First-principles data

## ZrNiSi2(1 0 0) surface [Pmn21, #31], 9.6 Å slab
PBEsol results
workfunction: 4.11 eV

## TiReS4, sheet, -0.75% in-plane biaxial strain
PBE results
workfunction: 5.76 eV

## Ni, (111) film, around 10 angstroms thick, outermost nickel swapped out for cobalt
PBE results
density of states within about 0.2 eV of the Fermi energy: 1.266 states/eV per atom
DOS spin polarization near EF: -74.17 %
maximum site-projected spin moment: 1.802 μ_B

## ordered Sn0.5Ge0.5S [Cm, #8]
PBE results
unit-cell parameter a: 7.182 angstrom
unit-cell parameter b: 3.955 angstrom
lattice parameter c: 6.873 angstrom
calculated density: 4.585 g/cm3
mean nearest-neighbour distance: 2.612 angstrom
lattice angle β of the conventional cell: 108.6 deg

## WSTe [P-6m2, #187], neutral S vacancy defect (Vac_S), 24 atoms per supercell, pure elements as reference
MACE-MPA-0+D3(BJ) (machine-learned potential) results
defect formation enthalpy ΔHf: 3.73 eV

## CoNiSi2(1 1 0) surface [Pmm2, #25], 4.4 Å slab
PET-OMat-S (machine-learned potential) results
E_surf: 1.16 J/m^2

## Co2GaAs(0 0 1) surface [P21, #4], 9.4 Å slab
LDA results
remark: doubtful: it includes the strain energy of another functional's geometry
E_surf: 1.55 J/m^2

## ordered Hf0.5Zr0.25Ti0.25O2 [Pm, #6], neutral native O interstitial (O_i), supercell size: 24 atoms
PBEsol results
greatest distance moved by any host atom: 0.528 angstrom

## Ag3Sn(1 0 0) surface [Pmmn, #59], 9.6 Å slab
PBE results
density of states within about 0.2 eV of the Fermi energy: 0.270 states/eV per atom

## ordered PbS0.5Se0.5(11-20) surface [R-3m, #166], 8.5 Å slab
HSE06@PBE results
ionization energy: 5.00 eV

## ZrSiO4(1 1 0) surface [F-43m, #216], 11.7 Å slab
r2SCAN results
electron affinity (EA): 4.09 eV

## YSc3B8 [P6/mmm]
LDA results
density of states within about 0.4 eV of the Fermi energy: 0.312 states/eV per atom

## ordered Cs2Sn0.5Ge0.5I0.5Cl5.5 [Cm, #8]
r2SCAN+D3(BJ)-ATM results
harmonic average of the effective mass of holes over crystal directions: 1.287 m_0
enthalpy of mixing ΔH_mix from the R-3m end members Cs4SnGeCl12 and Cs4SnGeI12: 10.11 meV/atom

## ordered AgCl0.5Br0.5(11-20) surface [R-3m, #166], 3.9 Å slab
PBE+D3(BJ) results
electron affinity (EA): 4.19 eV

## gamma-P3N5
PBEsol results
calculated widest DOS gap near the Fermi level EF: 2.561 eV
calculated energy gap between occupied and unoccupied states: 2.561 eV
expt.: P3N5 (amorphous): optical gap 5.1 eV (film, approximate value)

## TiS2 [P-3m1, #164], sheet, thickness of 2 layers
r2SCAN+rVV10 results
remark: doubtful
density of states within about 0.2 eV of the Fermi energy: 0.080 states/eV per atom